Calculated properties

Calculations on (Ga, La)-codoped w-AlN with Ga on 8.33% and La on 8.33% of cation sites (stress-free, Al40Ga4La4N48 SQS supercell, one configuration) with DFT-PBEsol (remark: the same calculation in r2SCAN+rVV10 missed its lab check) yield a kt² of 7.0 %. With hybrid DFT (HSE06), we obtain for substitutional As on the O site (As(O)) in m-HfO2 (Wyckoff 4e, neighbour shell 3 × Hf + 1 × O, d_avg = 2.19 Å) a shortest As–O bond length, q = +5 of 1.76 Å, an off-center displacement of As (charge state +5) of 1.91 Å, a shortest As–O bond length, q = +3 of 1.81 Å, an off-center displacement of As (charge state +3) of 1.34 Å, a shortest As–O bond length, q = +2 of 1.92 Å and an off-center displacement of As (charge state +2) of 1.53 Å. With HSE06 ΔSCF, we obtain for an O atom (bonded to 1 Ga at 1.91 Å, 1 In at 2.16 Å and 1 Hf at 2.27 Å; 2.9 Å from the defect's centre; 2.1 Å into the amorphous In3GaZn2O8 from the interface) at N on O's site with added H (charge 0; 2.4 Å into the amorphous In3GaZn2O8 from the interface) in a stack of all-amorphous HfO2-on-In3GaZn2O8 stack (remark: atoms' shifts narrowly missed their lab check; one small model of the interface; a lower structure may be missing) an O 1s BE shift (reference: mean peak position inside the amorphous In3GaZn2O8, defect absent) of -0.17 eV. Calculations on substitutional Mo on the C site (Mo(C)) in 4H-SiC (space group P63mc) (4H structure, Mo relaxed to an interstitial-like position next to the vacant hexagonal carbon site, defect charge +2, 1×10²⁰ defects per cm³, excluding scattering by free carriers, mean over crystal directions) with PBEsol (partly with r²SCAN force constants) + T-matrix and Boltzmann transport (remark: the same calculation in r2SCAN missed its lab check on dopants that give free carriers; the defect's scattering is probably a little low; from a small supercell, whose images affect the defect strongly) yield a kL (T = 200 K) of 167 W/(m K), a kL (T = 400 K) of 88.2 W/(m K) and a kL (T = 600 K) of 65.6 W/(m K). Calculations on an O atom (of a hydroxyl; neighbours Zn at 2.05 Å (which has 4 O), In at 2.39 Å (4 O), In at 2.64 Å (6 O); H at 0.977 Å; 0.98 Å from the defect) at interstitial H (charge -1; as a hydroxyl; nearest metals Zn at 2.3 Å, Zn at 2.5 Å, In at 2.6 Å, In at 2.6 Å and In at 2.9 Å) in a-InGaZnO (In:Ga:Zn = 3:1:2) with r²SCAN ΔSCF (remark: a learned potential made the glass; it may ionize in a larger cell; metals trap two of the electrons, and in HSE06 such forms are almost never as stable as charge +1; without the cell's charged background, about 0.2 eV higher per unit of positive charge) yield an O 1s BE shift vs. mean O BE of the defect-free film of 0.76 eV. Calculations on the reaction Si-O + HBr → Si-Br + H-O of one molecule with one Si-O bond in porous carbon-doped oxide (SiCOH) with a methyl-to-silicon ratio of 2:3 (Si27C18O45H54 supercell) (for a single site chosen for its low-energy product, bond length 1.63 Å, the Si under attack bound to 3 O and 1 C and the departing O to 2 Si at 151° to that bond) with r²SCAN on r²SCAN+rVV10 geometries (remark: the same calculation in r2SCAN+rVV10 missed its lab check on reaction energies; the glass is a bond-switching model) yield a ΔEr with respect to the isolated gas molecule and the empty glass host (exothermic if < 0) of -0.01 eV. With HSE06 on r²SCAN geometries, we obtain for a Ga atom (bonded to 4 O; 2.70 Å from the defect) at an O vacancy (charge +2; the missing O was bonded to 1 In and 2 Ga; nearest metals In at 2.0 Å, Ga at 2.6 Å, Ga at 2.7 Å, Zn at 3.1 Å and Zn at 3.3 Å) in a-InGaZnO (In:Ga:Zn = 2:1:1) (remark: such values missed their lab check; a learned potential made the glass) a quadrupole interaction constant C_Q of the ⁷¹Ga nucleus of 16.3 MHz. With optB88-vdW//r²SCAN+rVV10, we obtain for pentanenitrile adsorbed on amorphous SiO2 with 4.1 OH per nm² (1.45 nm² cell) (remark: not checked against measurements; one patch of a glass that a learned potential made; the slab has a lower form) an adsorption energy for molecular (undissociated) adsorption, negative if favorable of -1.45 eV. Calculations on a Ga atom (bonded to 4 O; 3.89 Å from the defect) at an O vacancy (charge +2; the missing O was bonded to 1 Ga and 3 Zn; nearest metals Zn at 2.2 Å, Ga at 2.5 Å, Zn at 2.6 Å, Zn at 2.7 Å and Zn at 3.4 Å) in amorphous In-Ga-Zn oxide (In:Ga:Zn = 1:3:6) with LAK on r²SCAN geometries (remark: such values missed their lab check; a learned potential made the glass) yield a quadrupole interaction constant C_Q of the ⁷¹Ga nucleus of 16.3 MHz. With rev-vdW-DF2, we obtain for CH2CH2I on CH2CHCH2-precovered Mo(110) (2.7 CH2CHCH2/nm²) (periodic surface cell of 1.12 square nanometres) a net atoms-in-molecules (AIM) charge of the adsorbate of -0.67 e, a ΔΦ (after minus before adsorption) of 0.63 eV and a largest harmonic frequency of the adsorbed species of 3106 1/cm. Calculations on the reaction CH3C(CH2)C(CH3)CH3* → dmbd* + H* on Ru(10-15) (dmbd: 2,3-dimethylbutadiene) with rev-vdW-DF2 (remark: this method missed its lab check) yield an activation barrier relative to the adsorbed reactant of 0.07 eV. With PBEsol on HSE06 geometries, we obtain for substitutional Mg on the Zr site (Mg(Zr)) in monoclinic ZrO2 (space group P21/c) (charge -1, spin 1/2, about C1 symmetry, nucleus: O with 1 Mg at 2.18 Å and 2 Zr at 2.20 to 2.25 Å, with the most spin) (remark: this charge is never the stable one) an isotropic ¹⁷O hyperfine constant A_iso of -21.4 MHz, an anisotropic ¹⁷O hyperfine coupling constant b (A∥ = a + 2b) of -90.2 MHz, a quadrupolar coupling constant χ of oxygen-17 of -10.1 MHz and a spin-up minus spin-down electron count in the atom's Voronoi cell of 0.627 electrons. With r²SCAN+rVV10, we obtain for the antipolar Pbca phase of Hf0.5Zr0.5O2 with Al substituted on 6.25% of the cation sites and 1.56% of the O sites vacant for charge compensation (in-plane lattice fixed to the polar phase's (111) plane at -3% biaxial strain, most stable orientation of this phase, one Hf15Zr15Al2O63 special quasirandom structure) (remark: not checked against measurements) a calculated electronic band gap (counting any defect levels) of 3.99 eV. Calculations on a missing Ga atom (v(Ga)) in gallium nitride (GaN) (charge -2, spin 1/2, about Cs symmetry, nucleus: Ga with 4 N at 1.95 to 1.96 Å, 3.49 Å from the atom with the most spin) with PBEsol on HSE06 geometries (remark: the isotropic part lacks core polarization) yield an isotropic hf interaction constant a of ⁶⁹Ga of -7.86 MHz and a b(⁶⁹Ga) (axial hf term, A∥ = a + 2b) of 0.39 MHz. With DFT (r2SCAN), we obtain for a C dangling bond (backed by three Si) with added H near the interface of nitrided SiO2 on the polar faces of 4H-SiC (1.0 Å into the 4H-SiC from interface 2, the C face, (000-1), of 4H-SiC against nitrided SiO2) (remark: one site in one model; a lower structure may be missing; the same calculation in HSE06 missed its lab check) a hydrogen binding energy (positive when bound, relative to the free atom) for a charge-conserving reaction at q = 0 of 4.28 eV, a binding energy relative to an isolated H atom (positive if bound) with the Fermi level at the 4H-SiC valence band maximum of 4.28 eV, an energy cost of removing the bound H as a free atom with EF at mid-gap of 4H-SiC of 4.28 eV and a H binding energy relative to the gas-phase atom (positive when bound, electron chemical potential at the 4H-SiC CBM) of 3.00 eV. Calculations on an H atom (of a hydroxyl; nearest O at 0.984 and 1.85 Å; its O has Ga at 1.89 Å (which has 4 O), Zn at 2.03 Å (4 O)) at interstitial H (charge +1; as a hydroxyl; nearest metals Ga at 2.3 Å, Ga at 2.4 Å, Zn at 2.6 Å, Zn at 2.6 Å and Ga at 2.9 Å) in amorphous form of InGaZnO4 with DFT (r2SCAN) (remark: such values missed their lab check, which had only other elements; a learned potential made the glass) yield a ²H quadrupole coupling constant C_Q of 0.235 MHz and an EFG tensor asymmetry of 0.08. Calculations on an O atom (neighbours Ga at 1.87 Å (which has 3 O), Zn at 1.90 Å (3 O), In at 2.11 Å (5 O); 2.89 Å from the defect) at an O vacancy (charge +1; the missing O was bonded to 2 In, 1 Ga and 1 Zn; nearest metals Ga at 1.9 Å, In at 2.1 Å, Zn at 2.5 Å, In at 2.7 Å and Ga at 3.0 Å) in a-InGaZnO (In:Ga:Zn = 1:1:2) with LAK on r²SCAN geometries (remark: a learned potential made the glass; this form is never the stable one in HSE06) yield a s-projected atomic spin population (PAW sphere) of 0.006 electrons and a p-orbital spin population in the atom's PAW sphere of 0.041 electrons. Calculations on the etch step (*Si)2(*SiH)SiF + HF(g) + H2O(g) → (*Si)(*SiH)SiF2 + *SiH + H2O(g) (HF breaking the Si-Si back bond, with H2O as the proton's relay) on Si(100)-(2×1):H with one H on each dimer atom (in-plane supercell area: 1.18 nm2) with r²SCAN+rVV10 yield a ZPE correction to the co-adsorption energy of the two molecules in the pre-reaction state of 0.17 eV and a zero-point energy correction to the reaction energy, from separated reactants to separated products of 0.02 eV. With PBE0-D3(BJ)//ωB97X-D3(BJ), we obtain for the gas-phase oxidative addition Pt(CH3)2(cod) + CH4 → PtH(CH3)3(cod) (cod: 1,5-cyclooctadiene) (remark: the same calculation in ωB97M-V missed its lab check on transition metals' reaction enthalpies; the path may end in a higher isomer of the product) a molar reaction enthalpy ΔrH at T = 298 K of 133.5 kJ mol⁻¹. With PBE0-D3(BJ)//ωB97X-D3(BJ), we obtain for F-atom loss on electron ionization of gaseous TaFCl4 (products: TaCl4⁺ + F + 2 e⁻) (remark: not checked against measurements) a thermochemical threshold at 0 K of 12.37 eV. Calculations on Si in place of one Al atom in the top plane of the Al-terminated θ-CuAl2(001) surface with RPBE on rescaled rev-vdW-DF2 geometries (remark: the same calculation in rev-vdW-DF2 missed its lab check on pure metals) yield a substitutional energy of Si at the Al site (μ_Si and μ_Al from the pure solids) of 0.23 eV and an energy of segregation from the corresponding site 4.7 Å deep to this site (negative if favorable) of -0.30 eV. Calculations on the aqueous cleavage of the Si-H bond of Si(SiH3)(PH2)(OH)-H (a cluster model of silicon with phosphorus) by F⁻ (microsolvated by 3 extra waters, 1 mol/L etchant, associative route) with DLPNO-CCSD(T)/CBS//B3LYP-D4 plus ωB97M-V/SMD solvation (remark: this method missed its lab check; the change with temperature is unreliable; rough, as its top isn't a saddle) yield a lg(k/s⁻¹) per bond from Eyring theory at 80 °C and c(etchant) = 1 mol/L of -2.7. Calculations on O on C's site in a stack of monoclinic HfO2(001) between Ti3AlC(001) electrodes (2.1 Å inside the electrode from interface 1, at a site bonded to 6 Ti, 7.5×10¹³ per cm²) with DFT-PBEsol (remark: one site in one model) yield an oxygen Bader charge of -1.50 e. With HSE06 on r²SCAN geometries, we obtain for an O atom (bonded to 1 In and 3 Zn at 1.96 to 2.32 Å) in indium zinc oxide (amorphous, 1 In per 3 Zn) (quenched sample no. 2, free of defects) (remark: such values missed their lab check; a learned potential made the glass) a ¹⁷O quadrupole coupling C_Q (eQV_zz/h) of -2.22 MHz.